DFT (r2SCAN) gives LiNi2AlO4 in Cmmm a magnetization M of 0.00 μB per atom. DFT (r2SCAN) gives HfFeGe in Pnma a magnetization M of 0.69 μB per atom. DFT (r2SCAN) predicts that W2Re2Os2BeB2 in Pbcn has a magnetization M of 0.00 μB per atom. hybrid DFT (HSE06) predicts that Tl2MnPdF6 in P4/mmm has a magnetization M of 0.00 μB per atom. r2SCAN+rVV10 gives LaAcTe2 in R-3m a magnetization M of 0.00 μB per atom. r2SCAN+rVV10 predicts that BaFeCu5As2 in P4/mmm has a magnetization M of 0.00 μB per atom. DFT (r2SCAN) predicts that Li2NdCd in Fm-3m (remark: 4f moments left out) has a magnetization M of 0.00 μB per atom. DFT (r2SCAN) gives monoclinic aluminum niobate a magnetization M of 0.00 μB per atom. DFT (r2SCAN) gives sodium hexafluorotantalate in Fm-3m a magnetization M of 0.00 μB per atom. r2SCAN+U+rVV10 gives NiPdCl4 in P21/m a magnetization M of 0.33 μB per atom. r2SCAN+rVV10 predicts that CuAlSi2P4 in I-42m has a magnetization M of 0.00 μB per atom. DFT (r2SCAN) gives Ba2RhH5 in Pmn21 a magnetization M of 0.00 μB per atom. DFT (PBE) gives KCr3Se3S2 in C2/m a magnetization M of 0.00 μB per atom. DFT (PBE) gives CaMn2B6 in Immm a magnetization M of 0.00 μB per atom. r2SCAN+rVV10 gives PbFe2Te4 in C2/m a magnetization M of 0.00 μB per atom. DFT (r2SCAN) predicts that PdVS2 in P6_3/mmc has a magnetization M of 0.00 μB per atom. r2SCAN+rVV10 gives LiHS in Pmc21 a magnetization M of 0.00 μB per atom. r2SCAN+U gives CoO(OH) in Cm a magnetization M of 0.00 μB per atom. DFT (r2SCAN) gives RhPSe in R3 a magnetization M of 0.00 μB per atom. r2SCAN+D4 gives (H3O)H3SCl2 in Pm a magnetization M of 0.00 μB per atom. r2SCAN+rVV10 gives KBrF2 in P4/mmm a magnetization M of 0.00 μB per atom. DFT (r2SCAN) predicts that barium thioaluminate in Fddd has a magnetization M of 0.00 μB per atom. DFT (r2SCAN) predicts that LaGaSb2 in C222_1 has a magnetization M of 0.00 μB per atom. DFT (PBE) gives Hg2Si5O12 in P-4 a magnetization M of 0.00 μB per atom.